Simulation summary

In2ScRbI6 (R3, No. 146) was studied in PET-MAD-S 1.6 (machine-learned potential), where its volume per atom equals 45.9 Å³/atom.
GaCa2Sr (P4mm, No. 99) was studied in DFT (LDA), where its volume per atom equals 32.5 Å³/atom.